Computed values

## Fe3PtPdNi7 (Pmm2, orthorhombic), neutral Pt vacancy, relative to the pure elements, supercell of 48 atoms
r2SCAN+rVV10 results
remark: doubtful: it includes the strain energy of another functional's geometry
formation enthalpy: 2.54 eV

## VSb2Se4 (C2/m, monoclinic), neutral Sb vacancy (site 1 of 2), 28 atoms per supercell
r2SCAN results
total spin moment per cell: 9 Bohr magnetons
maximum site-projected spin moment: 2.480 Bohr magnetons

## FeCo2Pt5Ni2 (P4/mmm, tetragonal), (110) slab, 7.6 Å slab
r2SCAN results
net spin moment: 1.14 μ_B/atom

## Cd6S5Se (C222, orthorhombic)
r2SCAN results
Debye temperature derived from elastic moduli: 210.0 K

## Mg2C3 (C2/m, monoclinic), (010) slab, 14.0 Å slab
N12 results
electron affinity (EA): 2.19 eV

## Y6NiI10 (P-1, triclinic), I-site Te (site 2 of 5), x_Te = 5%
HSE06 results
calculated largest gap near EF: 0.554 eV
calculated ε(lowest unoccupied) − ε(highest occupied): 0.554 eV
total spin moment per cell: 1 Bohr magnetons
maximum site-projected spin moment: 0.182 Bohr magnetons

## HfTi2N (Cmmm), (100) surface, 4.6 Å film
r2SCAN results
specific surface energy: 2.06 J m-2

## MnFe5Ni4 (P4mm, tetragonal)
MEAM (force field) results
V/N: 11.6 A^3/atom

## Au4Cu3 (I4/mmm, tetragonal), (100) slab, 5.8 Å slab
PBEsol results
WF: 4.85 eV

## NbWAlC (P-3m1, trigonal), neutral antisite Al on the Nb sublattice, relative to the pure elements, supercell of 32 atoms
PET-OMat-S (machine-learned potential) results
formation enthalpy: 1.67 eV

## NiB (C2/c, monoclinic)
PBEsol results
density of electronic states g(E) within roughly 0.4 eV on either side of the Fermi level: 0.473 states/eV per atom

## Ca3Pt7Zn2 (C2/m, monoclinic), neutral Pt vacancy (7-fold site), 36 atoms per supercell
r2SCAN results
avg. 1NN radial relaxation around the defect (+ outward, − inward): -0.017 Å
greatest distance moved by any host atom: 0.095 Å

## hexagonal TiB2, Ti-site Zn, 1 out of 8
MS1 results
remark: doubtful: it includes the strain energy of another functional's geometry
substitution energy E_sub: 4.94 eV

## InAl4Sb5 (Imm2)
HSE06 results
calculated energy band gap: 1.63 eV

## Sr2Cu4GaSn3 (P-4m2, tetragonal), neutral Xe interstitial, relative to the pure elements, supercell of 30 atoms
PBEsol results
formation enthalpy: 4.97 eV

## SrNi4In2 (I4/mcm), Pb substituting for In, 1 in 8
r2SCAN results
unit cell dimension a: 7.890 Å
unit-cell edge length c: 7.849 Å
mean dopant-site bond length (CN = 8): 2.697 Å
volumetric strain based on volume per atom: 0.465 %

## 9R Cu, (10-11) slab, 10.8 Å slab
PBEsol results
WF: 4.84 eV
observed: Cu (fcc, Fm-3m): work function = 4.6 eV

## Nb4Mo3Rh (Pmmm, orthorhombic)
mBEEF results
density of electronic states g(E) within roughly 0.4 eV on either side of the Fermi level: 0.640 states/eV per atom

## BiNbO4 (I41/a)
MACE-MPA-0 (machine-learned potential) results
formation energy per atom: -2.23 eV atom⁻¹

## TaNb2MoS8 (Pmm2, orthorhombic)
LAK results
density of electronic states g(E) within roughly 0.4 eV on either side of the Fermi level: 0.512 states/eV per atom

## V4NiGa (Cmmm, orthorhombic), (010) slab, 18.6 Å slab
LDA results
density of electronic states g(E) within roughly 0.2 eV on either side of the Fermi level: 1.036 states/eV per atom

## Hf6VAs2 (P-62m, hexagonal), (10-10) slab, 19.1 Å slab
r2SCAN results
⟨dNN⟩: 2.735 Å
slab thickness between the outermost nuclei: 17.48 Å
minimum nearest-neighbour distance: 2.596 Å

## Nb2PtNi (P4/mmm, tetragonal), Ni-site Pd, 1 out of 8
PET-OMat-S (machine-learned potential) results
substitution energy E_sub: -0.29 eV

## MgZn2Se3 (I-4m2, tetragonal), neutral Cu interstitial, 30 atoms per supercell
PBEsol results
calculated largest gap near EF: 1.238 eV
calculated ε(lowest unoccupied) − ε(highest occupied): 0.000 eV